Simulation summary

hydroxylated α-cristobalite SiO2(101) (single silanols, 4.9 OH/nm²), reaction Ga-O-H* + Ti(OMe)4 → Ga-O-Ti(OMe)3* + MeOH (next cycle's ligand exchange; following O-H* + GaMe3 → O-GaMe2* + CH4 and then O-GaMe2* + H2O → O-GaMe(OH)* + CH4 and then O-GaMe(OH)* + H2O → O-Ga(OH)2* + CH4; the grafted Ga is bonded to one O and one OH of the surface), 1.63 nm² cell by HSE06-D3(BJ)//r2SCAN+rVV10 (remark: r2SCAN+rVV10 missed its lab check on barriers; the reference surface relaxed to a lower form; the starting fragment isn't quite the equation's) → energy of the activated complex with the isolated reactants taken as zero -1.04 eV, reverse energy barrier from the product state before desorption 0.21 eV